CaPtAs [I4$_{1}$md] was studied in r2SCAN meta-GGA (remark: without LO-TO splitting), where its highest-frequency Γ mode without LO–TO splitting equals 247 cm^-1. Sr(OH)Cl·4H2O [P-1] was studied in r2SCAN+rVV10 (remark: without LO-TO splitting), where its highest-frequency Γ mode without LO–TO splitting equals 3714 cm^-1. Ca$_{2}$GaVO$_{6}$ [P2$_{1}$/c] was studied in r2SCAN meta-GGA (remark: without LO-TO splitting), where its highest-frequency Γ mode without LO–TO splitting equals 799 cm^-1. Within r2SCAN meta-GGA, Sr2InGaO5 [Cmc21] (remark: without LO-TO splitting) is found to have a highest-frequency Γ mode without LO–TO splitting of 659 cm^-1. Within r2SCAN+U, YWO$_{4}$ [C2] (remark: without LO-TO splitting) is found to have a highest-frequency Γ mode without LO–TO splitting of 845 cm^-1. Lu$_{2}$TiO$_{5}$ [Pnma] was studied in r2SCAN meta-GGA (remark: without LO-TO splitting), where its highest-frequency Γ mode without LO–TO splitting equals 865 cm^-1. Within r2SCAN+U, CaBi$_{2}$FeO$_{6}$ [R3] (remark: without LO-TO splitting) is found to have a highest-frequency Γ mode without LO–TO splitting of 558 cm^-1. Pb$_{2}$(BO$_{3}$)Br [P321] was studied in r2SCAN meta-GGA (remark: without LO-TO splitting), where its highest-frequency Γ mode without LO–TO splitting equals 1216 cm^-1. C15 NbCo$_{2}$ [Fd$\bar{3}$m] was studied in r2SCAN meta-GGA (remark: without LO-TO splitting), where its highest-frequency Γ mode without LO–TO splitting equals 366 cm^-1. Within r2SCAN meta-GGA, Zn4P6ON12 [I-43m] (remark: without LO-TO splitting) is found to have a highest-frequency Γ mode without LO–TO splitting of 1125 cm^-1. Within r2SCAN+rVV10, C$_{4}$H$_{6}$O$_{7}$Sr [P2$_{1}$] (remark: without LO-TO splitting) is found to have a highest-frequency Γ mode without LO–TO splitting of 3762 cm^-1. Within r2SCAN meta-GGA, TlSrF$_{5}$ [C2/c] (remark: without LO-TO splitting) is found to have a highest-frequency Γ mode without LO–TO splitting of 449 cm^-1. α-Gd$_{2}$S$_{3}$ was studied in r2SCAN meta-GGA (remark: without LO-TO splitting), where its highest-frequency Γ mode without LO–TO splitting equals 337 cm^-1. Within r2SCAN+rVV10, AgIn$_{2}$AsTe$_{2}$ [I$\bar{4}$m2] (remark: without LO-TO splitting) is found to have a highest-frequency Γ mode without LO–TO splitting of 208 cm^-1. Ag$_{3}$CuF$_{6}$ [P2$_{1}$/c] was studied in r2SCAN meta-GGA (remark: without LO-TO splitting), where its highest-frequency Γ mode without LO–TO splitting equals 456 cm^-1. Within r2SCAN meta-GGA, Cu$_{2}$GaAlSe$_{4}$ [I$\bar{4}$2m] (remark: without LO-TO splitting) is found to have a highest-frequency Γ mode without LO–TO splitting of 365 cm^-1. Within r2SCAN meta-GGA, Li$_{2}$SeO$_{4}$ [R$\bar{3}$] (remark: without LO-TO splitting) is found to have a highest-frequency Γ mode without LO–TO splitting of 917 cm^-1. B2H8LiRb [Cmc21, No. 36] was studied in r2SCAN meta-GGA (remark: has imaginary modes; without LO-TO splitting), where its highest-frequency Γ mode without LO–TO splitting equals 2456 cm^-1. C$_{4}$H$_{10}$Hg$_{2}$O$_{6}$P$_{2}$ [P2$_{1}$/c] was studied in r2SCAN+rVV10 (remark: without LO-TO splitting), where its highest-frequency Γ mode without LO–TO splitting equals 3071 cm^-1. Within r2SCAN+U, Ag2MnTeO6 [R3] (remark: without LO-TO splitting) is found to have a highest-frequency Γ mode without LO–TO splitting of 656 cm^-1.